Computed values

Formula & Symmetry & System & Theory & Result \\
\hline
RbLaMo2O8 & P4/nnc & - & r²SCAN & calculated widest gap in the density of states around E_F 4.251 eV; calculated electronic gap between occupied and empty levels 4.251 eV \\
ordered Sn0.3125Ge0.3125Si0.375 & #156 & Sb_{Ge} (site 5 of 5), 1 in 15 & HSE06 & calculated widest gap in the density of states around E_F 0.320 eV; calculated electronic gap between occupied and empty levels 0.000 eV; maximum local spin moment 0.055 Bohr magnetons \\